First-principles data

According to r2SCAN+rVV10, a shorted parallel-plate capacitor made of (0001)-oriented WZ Al0.67Sc0.33N and (111)-oriented, titanium-terminated TiN electrodes (8 cation planes thick, ordered alloy with zigzag chains of the rarer cation, at -1% biaxial strain, rock-salt TiN strained to fit the film, abrupt single-domain model, at the interface that the polarization points away from) (remark: not checked against measurements; the electrode is strained by up to 6.5%) has a density of atomic contacts across the interface between film-side N and electrode-side Ti of 25.8 per nm², a smallest interatomic separation between film-side N and electrode-side Ti of 2.20 Å, a mean separation of film N and electrode Ti atoms in contact across the interface of 2.29 Å, a density of atomic contacts across the interface between film-side Al and electrode-side Ti of 14.8 per nm², a smallest interatomic separation between film-side Al and electrode-side Ti of 2.65 Å and a mean separation of film Al and electrode Ti atoms in contact across the interface of 2.88 Å.